DFT results

When K$_{2}$LiLuAs$_{2}$ (space group Ibam, No. 72) is calculated with r2SCAN+rVV10, the mean Bader effective charge Q$_{B}$ of K is 0.75 e, the mean Bader effective charge Q$_{B}$ of Li is 0.87 e, the mean Bader effective charge Q$_{B}$ of Lu is 1.61 e and the mean Bader effective charge Q$_{B}$ of As is -1.99 e.
When Ba$_{6}$PdAu$_{2}$ (space group Pnnm, No. 58) is calculated with r2SCAN, the calculated E$_{g}$ (with SOC) is 0.00 eV.
We ran r2SCAN on Sc$_{4}$Rh$_{7}$Ge$_{6}$ (space group Im$\bar{3}$m, No. 229) and found that its Sc 3d PDOS at E$_{F}$ (states/eV/Sc atom) is 0.55, its Rh 4d PDOS at E$_{F}$ (states/eV/Rh atom) is 0.41, its Ge 4s PDOS at E$_{F}$ (states/eV/Ge atom) is 0.026 and its Ge 4p PDOS at E$_{F}$ (states/eV/Ge atom) is 0.25.
When Tl2AcMnO6 (space group P1) is calculated with r2SCAN, the m$_{h}$* at 13° from [110] is 3.5 m_e and the m$_{h}$* (12° from c) is 11 m_e.
We ran r2SCAN on LiCu$_{6}$Al$_{6}$ (space group Immm, No. 71) and found that its Cu 3d electron count per atom (filled states) is 9.7, its band center ε_3d − E$_{F}$ of occupied Cu states is -3.98 eV, its Al 3p electron count per atom (filled states) is 2.5 and its band center ε_3p − E$_{F}$ of occupied Al states is -3.90 eV.
We ran r2SCAN shifted to the HSE06 gap on BaB$_{4}$S$_{7}$ (space group Pmn2$_{1}$, No. 31) and found that its long-wavelength index of refraction is 2.42, its high-frequency dielectric constant ε$_{∞}$ is 5.87, its real part of the complex refractive index at 589 nm is 2.52, its Δn (long-wavelength limit) is 0.030, its birefringence Δn at 589 nm is 0.038 and its Abbe number is 22.
When ScHfZr$_{2}$As$_{4}$ (space group P2/m, No. 10) is calculated with r2SCAN, the d$_{NN}$(Hf–As) is 2.70 Å, the d$_{NN}$(Sc–As) is 2.71 Å and the d$_{NN}$(Zr–As) is 2.73 Å.
We ran r2SCAN on SrCa$_{4}$Au$_{2}$ (space group P2$_{1}$/m, No. 11) and found that its electric field gradient V$_{zz}$ at Sr is 2.71 ×10²¹ V/m², its Sr quadrupolar asymmetry parameter η$_{Q}$ is 0.64, its magnitude of C$_{Q}$(Sr) is 20.0 MHz and its highest-frequency Sr NQR line is 3.22 MHz.
We ran r2SCAN on Ag$_{5}$Au$_{5}$In (space group P$\bar{1}$, No. 2) and found that its formation energy is -0.03 eV/atom.
When Ca5Al2Bi6 (space group Pbam) is calculated with r2SCAN+rVV10, the DOS(E$_{F}$) (with SOC) is 0.16 per eV per atom.
When SrTiAsO (space group P63mc) is calculated with r2SCAN, the calculated band gap E$_{g}$ is 0.00 eV.
When MgRh$_{6}$GeAs$_{3}$ (space group P$\bar{6}$m2, No. 187) is calculated with r2SCAN, the ħω_p is 2.99 eV, the Fermi velocity v$_{F}$ (rms) is 3.43 ×10⁵ m/s, the ρλ is 20.6 ×10⁻¹⁶ Ω m², the minimum plasma frequency is 2.95 eV, the maximum plasma frequency is 3.05 eV and the resistivity scaling figure of merit ρλ for the best axis is 19.2 ×10⁻¹⁶ Ω m².
When CoFeF$_{4}$ (space group P2$_{1}$/c, No. 14) is calculated with r2SCAN+U, the d$_{NN}$(Fe–F) is 2.00 Å and the d$_{NN}$(Co–F) is 2.02 Å.
When MoPt$_{12}$Zn$_{3}$ (space group P4/mmm, No. 123) is calculated with r2SCAN, the ħω_p is 3.88 eV, the Fermi velocity v$_{F}$ (rms) is 3.25 ×10⁵ m/s, the ρλ is 11.5 ×10⁻¹⁶ Ω m², the minimum plasma frequency is 2.61 eV, the maximum plasma frequency is 4.38 eV and the resistivity scaling figure of merit ρλ for the best axis is 9.19 ×10⁻¹⁶ Ω m².
When MgNiIr$_{2}$ (space group C2/m, No. 12) is calculated with r2SCAN, the magnetization M is 0.27 Bohr magnetons per atom.
We ran r2SCAN on Ag$_{3}$PdF$_{8}$ (space group R$\bar{3}$m, No. 166) and found that its bulk modulus B is 70 GPa.
We ran HSE06 on TlAgInCl6 (space group C2) and found that its calculated minimum vertical gap between the valence and conduction bands is 1.15 eV and its calculated E$_{g}$ (with SOC) is 1.09 eV.
When Gd$_{3}$Pt$_{2}$In$_{3}$ (space group P$\bar{6}$2m, No. 189) is calculated with r2SCAN, the density of states at the Fermi level is 0.57 per eV per atom.
We ran r2SCAN+U on Ce2SiO4Te (space group Pbcm) and found that its average Bader volume of Ce is 18.4 Å^3, its average Bader volume of Si is 2.8 Å^3, its average Bader volume of O is 13.8 Å^3 and its average Bader volume of Te is 37.2 Å^3.
We ran r2SCAN+rVV10 on the 119Sn Mössbauer spectrum of Sn3SeS2 (space group P-3m1) and found that its average isomer shift relative to CaSnO$_{3}$ or SnO$_{2}$ is 3.75 mm/s.
We ran r2SCAN+rVV10 on Cs$_{2}$AgCl$_{3}$ (space group Pnma, No. 62) and found that its hole effective mass along [010] is 2.9 m_e, its m*$_{h}$,∥c is 11 m_e and its effective mass of holes in the a direction is 28 m_e.
We ran r2SCAN on the Mössbauer signal from 119Sn nuclei in Ti$_{7}$Sn$_{3}$O$_{20}$ (space group Cmmm, No. 65) and found that its average isomer shift relative to CaSnO$_{3}$ or SnO$_{2}$ is 0.06 mm/s.
When Rb$_{3}$TiCl$_{6}$ (space group C2/c, No. 15) is calculated with r2SCAN+U+rVV10, the formation energy is -2.17 eV/atom.
We ran r2SCAN on CuMgZn2S4 (space group I-42m) and found that its spectral extent of optical hyperbolicity is 0.00 eV and its avg. Im ε$_{inter}$ for λ from 800 to 2500 nm is 3.2.
When Na$_{4}$SnSe$_{4}$ (space group P$\bar{4}$2$_{1}$c, No. 114) is calculated with r2SCAN+rVV10, the electric field gradient V$_{zz}$ at Na is -0.72 ×10²¹ V/m², the Na quadrupolar asymmetry parameter η$_{Q}$ is 0.72, the magnitude of C$_{Q}$(Na) is 1.81 MHz, the highest-frequency Na NQR line is 0.977 MHz, the electric field gradient V$_{zz}$ at Sn is 2.66 ×10²¹ V/m² and the Sn quadrupolar asymmetry parameter η$_{Q}$ is 0.00.
We ran r2SCAN on ScZr$_{2}$Fe (space group Pnma, No. 62) and found that its ρλ along the worst axis is 36.0 ×10⁻¹⁶ Ω m².
We ran r2SCAN on Ti$_{2}$TaPtN (space group P4/mmm, No. 123) and found that its 400–700 nm absorption cross section per volume of a sphere in water in the small-particle limit is 16 μm²/μm³ and its 700–1350 nm absorption cross section per volume of a sphere in water in the small-particle limit is 4.9 μm²/μm³.
We ran r2SCAN on CuCo3Pd2Se8 (space group R3m) and found that its average Bader volume of Cu is 15.2 Å^3, its average Bader volume of Co is 10.3 Å^3, its average Bader volume of Pd is 18.6 Å^3 and its average Bader volume of Se is 22.1 Å^3.
We ran r2SCAN+rVV10 on K$_{2}$Nb$_{3}$Br$_{9}$ (space group C2/m, No. 12) and found that its electron density-of-states effective mass is 5.0 m_e, its effective density of states in the conduction band at 300 K is 2.8e+20 cm⁻³, its splitting between the lowest and second-lowest conduction bands is 0.00 eV, its hole effective mass is 5.6 m_e, its DOS effective mass m*$_{DOS}$ (holes) is 5.3 m_e and its N$_{v}$ at 300 K is 3.1e+20 cm⁻³.
We ran r2SCAN+rVV10 on CsNa$_{2}$PuCl$_{6}$ (space group R3, No. 146) and found that its d$_{NN}$(Na–Cl) is 2.73 Å, its d$_{NN}$(Pu–Cl) is 2.73 Å and its d$_{NN}$(Cs–Cl) is 3.35 Å.
We ran r2SCAN on Hf$_{3}$Mn$_{2}$Rh (space group P4/mmm, No. 123) and found that its magnetization M is 0.11 Bohr magnetons per atom.
We ran r2SCAN on La$_{3}$RhGe (space group Pnma, No. 62) and found that its mean Bader effective charge Q$_{B}$ of La is 1.19 e, its mean Bader effective charge Q$_{B}$ of Rh is -1.74 e and its mean Bader effective charge Q$_{B}$ of Ge is -1.83 e.